Simulation summary

Task: estimate the PBEsol result for B at the bcc Mo Σ3(110) twist grain boundary (one solute atom per 0.84 nm²) (remark: the same calculation in r2SCAN missed its lab check).
Answer: impurity segregation energy at the preferred site with respect to an interstitial position in bulk Mo (negative = exothermic) -1.24 eV

Q: What does r2SCAN give for B at the coincidence-site interface joining Mo(001) to TiN(001) (substituting for Mo 1.8 Å from the interface plane, one solute atom per 0.79 nm², matched at 8:9 surface cells, rotated by 45°, TiN strained by -0.7% and -0.7%) (remark: not checked against measurements; an idealized interface, with no sites tried inside the TiN)?
A: The solute trapping energy relative to an interstitial site in bulk Mo, negative if trapped is -2.96 eV.

Task: estimate the r2SCAN result for O segregant at the coincidence interface between Mo(110) and β-Si3N4(0001) (most stable interstitial site, one solute atom per 1.05 nm², matched at 15:2 surface cells, rotated by 19.5°, Si3N4 strained by 3.6% and 1.5%) (remark: not checked against measurements; an idealized interface, with no sites tried inside the Si3N4).
Answer: solute trapping energy relative to an interstitial site in bulk Mo, negative if trapped -3.07 eV

Q: What does r2SCAN give for H at the Mo(110)/TaN(0001) coincidence interface with N-terminated WC-type TaN (most stable interstitial site, one solute atom per 1.05 nm², matched at 15:14 surface cells, rotated by 0.4°, TaN strained by 1.4% and -0.7%) (remark: not checked against measurements; an idealized interface, with no sites tried inside the TaN)?
A: The solute trapping energy relative to an interstitial site in bulk Mo, negative if trapped is -0.83 eV.

Task: estimate the r2SCAN result for O at the coincidence interface of Mo(110) with Al-terminated α-Al2O3(0001) (one solute atom per 0.77 nm², matched at 11:4 surface cells, rotated by 7.1°, Al2O3 strained by 2.4% and -3.9%) (remark: not checked against measurements; an idealized interface, with no sites tried inside the Al2O3; the cell's two interfaces act on each other across the thin layer).
Answer: impurity segregation energy at the preferred site with respect to an interstitial position in bulk Mo (negative = exothermic) -4.06 eV